DFT results

WC gives Co6Pd [C2/m] (-3% biaxial strain in the (100) plane) a total magnetic moment per atom of 1.45 μ_B/atom.